DFT results

Compound  Space group  Case  Theory  Remark  Substitution energy [eV]
Zn2PN3  Cmc21  Co substituting for P, 1 in 6  PBEsol  -  4.7
A15 triniobium germanide  -  Zn dopant on a Nb site, 1 out of 24  PET-OMat-S (machine-learned potential)  -  0.7
TaW$_3$S$_2$Se$_6$  P3m1  N dopant on a S site (site 2 of 2), 1 out of 6  MACE-MPA-0 (machine-learned potential)  doubtful: it includes the strain energy of another functional's geometry  2.1
molybdenum copper selenide MoCu$_3$Se$_4$  P$\bar{4}$3m  S dopant on a Se site, 1 out of 16  HSE06  -  -0.2
CdIn$_4$As$_4$Se  R3m  S dopant on an As site (site 1 of 4), 1 out of 16  HSE06  doubtful: it includes the strain energy of another functional's geometry  0.1
Hf$_3$TiS$_5$Se$_3$  Cm  Br dopant on a Se site (next to 2 Hf and 1 Ti), 1 out of 9  PET-OMAD-S+D3(BJ) (machine-learned potential)  -  -0.9
intermetallic Ti$_2$TaMn  P4/mmm  Zr dopant on a Ti site, 1 out of 16  PET-OMAD-S (machine-learned potential)  -  0.6
intermetallic BaCu$_2$Al$_3$  P6/mmm  Pd dopant on a Cu site, 1 out of 12  PBEsol  -  -1.2
intermetallic SrCo$_2$Al$_9$  P6/mmm  Ni dopant on a Co site, 1 out of 4  PBEsol  -  0.2
ordered Cd$_{0.25}$Zn$_{0.75}$Te  P$\bar{4}$m2  Sb dopant on a Te site (next to 2 Cd and 2 Zn), 1 out of 16  PBEsol  -  1.4
intermetallic Ti$_4$Ru$_5$Ga  P4/mmm  Pb dopant on a Ga site, 1 out of 4  HSE06  doubtful  2.1
rock-salt tantalum(IV) carbide  Fm$\bar{3}$m  Ag dopant on a Ta site, 1 out of 27  PBEsol  -  5.8
Sc$_5$SbSe$_4$  C2/m  Cl dopant on a Se site (site 1 of 2), 1 out of 12  r2SCAN  -  0.9
strontium manganese nickel arsenide SrMnNiAs$_2$  I$\bar{4}$m2  Cr dopant on a Mn site, 1 out of 5  PBEsol  -  0.2
intermetallic Ca$_2$MgAg$_4$Al$_3$  P$\bar{4}$m2  Mn dopant on a Mg site, 1 out of 4  PBEsol  -  1.3
intermetallic RuAl$_6$  Cmcm  Ge dopant on a Ru site, 1 out of 4  AM05  doubtful: it includes the strain energy of another functional's geometry  3.8
Bi$_3$AsS$_6$  Cmc2$_1$  Sb dopant on a S site (next to 1 As and 3 Bi), 1 out of 24  MACE-MPA-0+D3(BJ) (machine-learned potential)  -  1.5
Si4CGe3  I-42m  N substituting for C, 1 in 8  r²SCAN+D3(BJ)  doubtful: it includes the strain energy of another functional's geometry  -0.1
Ti2MnPt2CuAl2  P-4m2  Si substituting for Al, 1 in 8  r2SCAN  -  0.9
hafnium tantalum nitride HfTaN$_2$  P$\bar{3}$m1  Sn dopant on a Hf site, 1 out of 9  HSE06  -  4.1
intermetallic Mg$_6$YAg$_4$  P$\bar{6}$m2  Li dopant on a Mg site (4-fold site), 1 out of 18  PBEsol  -  0.1
CdZn3Se4  P-4m2  S substituting for Se (next to 4 Zn), 1 in 16  r2SCAN  -  -0.2
SnSbTe$_3$  P2$_1$/m  Si dopant on a Sb site, 1 out of 8  BEEF-vdW  -  0.8
Ag$_2$GeSeTe$_2$  Cm  Pb dopant on a Ge site, 1 out of 6  optB88-vdW  doubtful: it includes the strain energy of another functional's geometry  0.1
aluminum carbide Al$_2$C  P6$_3$/mmc  Hg dopant on an Al site, 1 out of 36  optB88-vdW  doubtful: it includes the strain energy of another functional's geometry  2.4
La$_6$As$_2$SbBi$_3$  P$\bar{1}$  Te dopant on a Bi site (site 2 of 2), 1 out of 9  PET-MAD-S 1.6 (machine-learned potential)  -  -1.8
ilmenite-type LiNbO3  R-3  Si substituting for O, 1 in 24  PBEsol  -  7.1
ZrTaS$_2$Te$_2$  P3m1  vanadium dopant on a Ta site, 1 out of 4  PET-OMat-S (machine-learned potential)  doubtful: it includes the strain energy of another functional's geometry  0.0
titanium silver sulfide Ti$_3$AgS$_6$  P$\bar{3}$1c  P dopant on a S site, 1 out of 24  TM  doubtful: it includes the strain energy of another functional's geometry  1.6
Pb$_4$SnSe$_2$Te$_3$  C2/m  Bi dopant on a Te site (site 2 of 2), 1 out of 9  PET-MAD-S 1.6 (machine-learned potential)  -  1.3
intermetallic TiNi$_2$Al$_5$  P2/m  In dopant on an Al site (site 3 of 4), 1 out of 20  BEEF-vdW  doubtful: it includes the strain energy of another functional's geometry  1.1
CoIn8  P31m  Pb substituting for In (next to 9 In), 1 in 24  r2SCAN  -  0.1